Simulation summary

According to PBEsol+DMFT, a neutral W vacancy (site 1 of 2) in TiNbW2N4 (space group Amm2) (24-atom cell) has a largest lasting moment of a d shell in the paramagnet of 0.088 μB and a largest instantaneous moment of a d shell of 1.575 μB.
According to PBEsol+DMFT, Nb substituting for Mg in Mg2Si (space group Fm-3m) (6.25% Nb) has a largest lasting moment of a d shell in the paramagnet of 0.847 μB and a largest instantaneous moment of a d shell of 2.001 μB.
At the PBEsol+DMFT level, Zn substituting for Mn (next to 4 Co and 4 Mn) in Mn2CoSn (space group #216) (1 in 16) shows a largest lasting moment of a d shell in the paramagnet of 3.184 μB and a largest instantaneous moment of a d shell of 3.412 μB.
According to PBEsol+DMFT, Cd substituting for Mn in L12 MnNi3 (space group Pm-3m) (1 in 8) has a largest lasting moment of a d shell in the paramagnet of 3.475 μB and a largest instantaneous moment of a d shell of 3.647 μB.